DFT results

the aqueous cleavage of the Si-O bond of Si(OH)3-OTi(OH)3 (a cluster model of a silicate of Ti) by HF2⁻, 3 further explicit waters, etchant at 1 mol/L, associative path by LC-ωPBE-D3(BJ)/SMD//B3LYP-D4 (remark: this method missed its lab check; the change with temperature is unreliable; the metal has fewer neighbors than in many solids, so may react far more easily than its film; the metal may hold too few waters; forms with a further bridge, which can be much lower, were left out) => lg(k/s⁻¹) per bond from Eyring theory at 80 °C and c(etchant) = 1 mol/L 5.9
m-HfO$_2$, Sn–W complex ($\mathrm{Sn_{Hf}}$–$\mathrm{W_{Hf}}$), charge +2, atom: Sn with 6 O at 2.01 to 2.16 Å, part of the defect by r2SCAN => Sn Bader charge q (ground state) 2.56 e
the aqueous cleavage of the Si-C bond of Si(OH)3-CH2SiH3 (a cluster model of SiC or SiCO) by HF, 6 further explicit waters, etchant at 1 mol/L, dissociative path by ωB97M-V/SMD//B3LYP-D4 (remark: this method missed its lab check) => ΔG of the reactant complex vs. separated reactants (25 °C) 17.8 kJ/mol, TS1 Gibbs energy minus the sum of the isolated reactant Gibbs energies (H transfer, T = 25 °C) 152.9 kJ/mol, Gibbs free energy change from the isolated reactants to the first intermediate, in which the bond remains intact, at 25 °C 143.0 kJ/mol, ΔG‡ of TS2 for Si–C cleavage with 2 H transfers at 25 °C, measured from the separated reactants 159.6 kJ/mol, Gibbs energy of the second reaction intermediate referenced to the infinitely separated reactants (after bond scission, with no group in its place, 25 °C) 130.3 kJ/mol, Gibbs free energy of the product complex relative to the separated reactants at 25 °C -82.1 kJ/mol
the reaction C2H2* → CHC* + H* on Al-terminated Ni2Al3(10-11) by harmonic transition-state theory on RPBE//rev-vdW-DF2 => log10(k$_1$/s⁻¹), forward step, T = 200 °C -2.7, log10(k$_1$/s⁻¹), forward step, T = 300 °C 0.1, log10(k$_1$/s⁻¹), forward step, T = 400 °C 2.1, log10 of the reverse reaction rate per site in s⁻¹ at unit coverages and 300 °C 4.1, log10 of the fraction of gas-phase collisions with the surface that lead to reaction at 300 °C 0.0
substitutional fluorine impurity (F_O) in amorphous In-Ga-Zn-O of composition In:Ga:Zn = 2:1:3, O site originally coordinated by three In (2.05, 2.28, 2.29 Å) and one Zn (2.16 Å) by HSE06 (relaxed in HSE06) (remark: a learned potential made the glass; not checked against measurements; one site in one model) => Fermi level, counted upwards from the conduction band minimum, at which the ion takes two electrons and parts into a neutral O vacancy and a distant ion (charge +1) 0.73 eV
hydroxylated (0001) surface of α-Al$_2$O$_3$ with a bridging OH density of 15.3 nm⁻², C atom (in a molecule with no bond to the surface; bonded to 2 H and 2 C; one of 4 alike) of intact adsorbed HexSH, surface concentration Γ = 0.73 nm⁻² by r2SCAN ΔSCF on r2SCAN+rVV10 geometries (remark: its lab check passed, but had no case like this) => C 1s core-level binding energy (CLBE, from the surface's pre-adsorption vacuum level, aligned to one measured peak) 289.70 eV
aqueous protolytic equilibrium [Co(NO$_3$)(H$_2$O)$_5$]²⁺ ⇄ [Co(NO$_3$)(OH)(H$_2$O)$_4$]⁺ + H⁺, ligand, in any protonation state: nitrate by LC-ωPBE-D3(BJ)/SMD//B3LYP-D4 with no outer waters and a literature proton hydration energy (remark: the same calculation in ωB97M-V/SMD missed its lab check; the method's mean absolute error on like measurements is 4.1 log units; a closed shell was kept, though an open one is lower) => negative base-10 logarithm of the acid dissociation constant at 25 °C -1.3
monoanion [Cd(C$_4$H$_4$O$_6$)(OH)(H$_2$O)$_2$]⁻ in water solution, distorted octahedral, singlet, ligand bound by 2 alcohol OH and 1 carboxyl O, protonated at coordinated alcohol O ×2; ligand, in any protonation state: L-tartrate by B3LYP-D4/C-PCM with no outer waters => bond length r(Cd–O) to the ligand's carboxyl group 2.323 angstrom, shortest bond length from Cd to the ligand's alcohol OH 2.425 Å, longest bond length from Cd to the ligand's alcohol OH 2.561 Å, Cd–O(hydroxo) bond length 2.142 angstrom, shortest Cd–O(aqua) bond length 2.378 angstrom, maximum Cd–O(water) bond length 2.383 angstrom
C [Fd-3m], Mg on C's site next to interstitial H, charge 0, spin 1/2, about Cs symmetry, nucleus: C with 4 C at 1.47 to 1.56 Å, 1.47 Å from the atom with the most spin, mean of 2 alike by HSE06 => carbon-13 contact hyperfine coupling -11.3 MHz, dipolar ¹³C hyperfine coupling constant T (A∥ = a$_{iso}$ + 2T) 2.04 MHz, net spin within the atom's Voronoi cell 0.008 electrons, atomic s spin population ρ$_s$ (PAW sphere) -0.002 electrons, atomic p spin population ρ$_p$ (PAW sphere) 0.001 electrons
Si$_3$N$_4$ (amorphous, surface NH$_2$: 4.3 nm⁻², surface NH: 4.3 nm⁻²), etch step (*N)2(*NH)Si(NH2) + HF(g) + NH3(g) → (*N)(*NH)SiF(NH2) + *NH + NH3(g) (HF breaking the Si-N back bond (to *N), with NH3 as the proton's relay), four-coordinate Si site, Si-N = 1.71/1.71/1.81/1.85 Å in the initial state, 1.81 Å bond dissociates, 1.16 nm² periodic cell by rev-vdW-DF2//r2SCAN+rVV10 (remark: r2SCAN+rVV10 missed its lab check on barriers; a lower path may exist; its edge-sharing tetrahedra may be unusually reactive; one patch of a glass that a learned potential made; one site of one small amorphous model; the surface is metastable, as it has a lower form) => barrier height relative to the separated reactants 0.46 eV, reverse barrier height measured from the adsorbed product state 0.72 eV
polar orthorhombic (Pca21) HfO2 with Ce on 12.5% of the cation sites, (111) film at 0% biaxial strain, one quasi-random Hf28Ce4O64 cell, uniform polarization reversal with oxygen crossing the cation planes, through Pbcm by PBEsol (remark: the same calculation in r2SCAN+rVV10 missed its lab check; real films switch at far lower fields) => intrinsic coercive field from the maximum slope of the switching path, forward 16.8 MV/cm, intrinsic coercive field for backward switching, from the steepest slope of the energy path 16.8 MV/cm
α-cristobalite SiO2(101) with 4.9 single silanols per nm², band of the antisymmetric deformation of CH3 bonded to Si (6 modes per cell) at the reacting site before the step O-SiMe3* + Al2Me6 → O-Al2Me5* + SiMe4 (earlier: SiMe3(NMe2) binds at O-H and loses NMe2 as HNMe2), 1.6 nm² cell by PBEsol (remark: such values missed their lab check in r2SCAN+rVV10) => intensity-weighted band centre (harmonic) 1390 cm⁻¹